Computed values

At the HSE06 (relaxed in HSE06) level, hydrogen interstitial in melt-quenched amorphous InGaZnO4 (270 K/ps) (averaged over samples, EF at the CBM, relative to ½H2) (remark: a learned potential made the glass; not checked against measurements) shows an E_form (q = +1, most stable site) of -1.10 eV and a defect formation energy at the lowest-energy site (q = -1, only the hydride counted for q = -1) of 0.51 eV.